At the r²SCAN level, Cu2Hf3 in I4/mmm, no. 139 (P = 4 GPa) shows a lowest optical phonon at the zone centre (negative if imaginary) of 87.50 cm⁻¹.
According to GGA-PBEsol, orthorhombic BaSi2 has a lowest optical phonon at the zone centre (negative if imaginary) of 54.28 cm⁻¹.
According to GGA-PBEsol, AlBa2BrO3 in P4/nmm, no. 129 has a lowest optical phonon at the zone centre (negative if imaginary) of 32.82 cm⁻¹, a mean electronic relative permittivity of 4.044, a long-wavelength refractive index (mean over directions) of 2.011 and a birefringence (extraordinary less ordinary index) of -0.019.
At the r²SCAN level, AlInN8Sc6 in R3m, no. 160 shows a lowest optical phonon at the zone centre (negative if imaginary) of 74.71 cm⁻¹, a mean lattice thermal conductivity at 300 K of 10.56 W/(m K), a lattice thermal conductivity across the c axis at 300 K of 11.62 W/(m K) and a mean lattice thermal conductivity at 300 K with a single isotope of each element of 10.57 W/(m K).